Compound	Space group	Theory	Mean interband ε2 from 800 to 2500 nm
MgTi5Mn4	P4/mmm	DFT-r2SCAN	43
NbNi2Pd	Pmmn	DFT-r2SCAN	35